Ta3Sn (Pm-3n), Bi substituting for Sn, 12.5% Bi / HSE06 / density of electronic states g(E) within roughly 0.4 eV on either side of the Fermi level: 0.733 states/eV per atom
Al (I4/mmm, no. 139) / PBEsol / density of electronic states g(E) within roughly 0.4 eV on either side of the Fermi level: 0.391 states/eV per atom